1. tungsten manganese carbide W3Mn20C6 (R-3m, No. 166): r2SCAN ratio of the second-largest to the largest principal plasma energy 1, solar-weighted absorptance of a planar surface 41 %, daylight transmittance at a film thickness of 200 nm 0.00 %, negative of the ratio of the real to the imaginary part of the permittivity at 555 nm 0.00, power reflection coefficient at 555 nm 57 %, reflectivity difference ΔR between polarisations at λ = 555 nm 1 points
2. PrRuAl4 (Pmma): r2SCAN ratio of the second-largest to the largest principal plasma energy 0.80, solar-weighted absorptance of a planar surface 47 %, daylight transmittance at a film thickness of 10 nm 26 %, negative of the ratio of the real to the imaginary part of the permittivity at 300 nm 0.0334, power reflection coefficient at 300 nm 49 %, reflectivity difference ΔR between polarisations at λ = 300 nm 4 points
3. La-Pd-Cu compound La5Pd5Cu2 (C2/m, No. 12): r2SCAN ratio of the second-largest to the largest principal plasma energy 0.95, solar-weighted absorptance of a planar surface 44 %, daylight transmittance at a film thickness of 10 nm 35 %, negative of the ratio of the real to the imaginary part of the permittivity at 633 nm 0.18, power reflection coefficient at 633 nm 52 %, reflectivity difference ΔR between polarisations at λ = 633 nm 2 points
4. Sc2SbTe (R-3m): r2SCAN ratio of the second-largest to the largest principal plasma energy 1, solar-weighted absorptance of a planar surface 60 %, daylight transmittance at a film thickness of 10 nm 42 %, negative of the ratio of the real to the imaginary part of the permittivity at 800 nm 0.00, power reflection coefficient at 800 nm 32 %, reflectivity difference ΔR between polarisations at λ = 800 nm 1 points
5. Sc6SbSe5 (C2/m, No. 12): r2SCAN ratio of the second-largest to the largest principal plasma energy 0.99, solar-weighted absorptance of a planar surface 48 %, daylight transmittance at a film thickness of 10 nm 70 %, negative of the ratio of the real to the imaginary part of the permittivity at 633 nm 0.00, power reflection coefficient at 633 nm 23 %, reflectivity difference ΔR between polarisations at λ = 633 nm 2 points
6. Sr-Zn-Al compound Sr2ZnAl (Amm2, No. 38): r2SCAN ratio of the second-largest to the largest principal plasma energy 0.79, solar-weighted absorptance of a planar surface 46 %, daylight transmittance at a film thickness of 10 nm 44 %, negative of the ratio of the real to the imaginary part of the permittivity at 633 nm 0.49, power reflection coefficient at 633 nm 51 %, reflectivity difference ΔR between polarisations at λ = 633 nm 32 points
7. barium palladium germanide BaPdGe2 (Cmcm, No. 63): r2SCAN ratio of the second-largest to the largest principal plasma energy 0.82, solar-weighted absorptance of a planar surface 46 %, daylight transmittance at a film thickness of 10 nm 40 %, negative of the ratio of the real to the imaginary part of the permittivity at 633 nm 0.12, power reflection coefficient at 633 nm 49 %, reflectivity difference ΔR between polarisations at λ = 633 nm 12 points
8. In4SbTe3 (Pm-3m): r2SCAN+rVV10 ratio of the second-largest to the largest principal plasma energy 1, solar-weighted absorptance of a planar surface 42 %, daylight transmittance at a film thickness of 10 nm 23 %, negative of the ratio of the real to the imaginary part of the permittivity at 633 nm 0.00, power reflection coefficient at 633 nm 50 %, reflectivity difference ΔR between polarisations at λ = 633 nm 0 points
9. La-Mg-Ir compound La3Mg7Ir4 (C2/m, No. 12): r2SCAN ratio of the second-largest to the largest principal plasma energy 0.91, solar-weighted absorptance of a planar surface 39 %, daylight transmittance at a film thickness of 10 nm 23 %, negative of the ratio of the real to the imaginary part of the permittivity at 633 nm 0.12, power reflection coefficient at 633 nm 57 %, reflectivity difference ΔR between polarisations at λ = 633 nm 1 points
10. CrB-type scandium monosilicide (Cmcm, No. 63): r2SCAN ratio of the second-largest to the largest principal plasma energy 0.50, solar-weighted absorptance of a planar surface 50 %, daylight transmittance at a film thickness of 10 nm 32 %, negative of the ratio of the real to the imaginary part of the permittivity at 250 nm 0.00, power reflection coefficient at 250 nm 45 %, reflectivity difference ΔR between polarisations at λ = 250 nm 3 points
11. Mg-Pd-In compound Mg2PdIn2 (I4/mmm, No. 139): r2SCAN ratio of the second-largest to the largest principal plasma energy 1, solar-weighted absorptance of a planar surface 16 %, daylight transmittance at a film thickness of 10 nm 21 %, negative of the ratio of the real to the imaginary part of the permittivity at 633 nm 1.97, power reflection coefficient at 633 nm 86 %, reflectivity difference ΔR between polarisations at λ = 633 nm 2 points
12. zirconium copper silicide ZrCu2Si2 (I4/mmm, No. 139): r2SCAN ratio of the second-largest to the largest principal plasma energy 1, solar-weighted absorptance of a planar surface 43 %, daylight transmittance at a film thickness of 10 nm 21 %, negative of the ratio of the real to the imaginary part of the permittivity at 633 nm 0.00, power reflection coefficient at 633 nm 55 %, reflectivity difference ΔR between polarisations at λ = 633 nm 4 points